Computed values

Q: What does DFT-HSE06 give for a Si dangling bond (backed by three O) with added H near the interface of SiO2 on Si(001) (model 3) (3.6 Å into the amorphous SiO2 from interface 2) (remark: one site in one model; shallow levels aren't counted; a lower structure may be missing)?
A: The single stable charge state over the full range of E_F in the Si gap is 0.00 e.